Computed values

formula & case & theory & remark & binding energy of the Co 2p3/2 photoemission line (zero at the Fermi level, calibrated using one measured line) [eV] \\
\hline
clean Co(0001) & surface Co atom (bonded to 9 Co, and to Ti of the adsorbate; 0.2 Å below the adsorbate-free surface's top heavy atom) beside intact adsorbed TiCl4, adsorption density 1.19 nm⁻² & PBEsol ΔSCF on r2SCAN+rVV10 geometries & its lab check passed, but had no case like this; its calibration, in a metal, may not carry over; about the mean of a spin-split line & 778.50 \\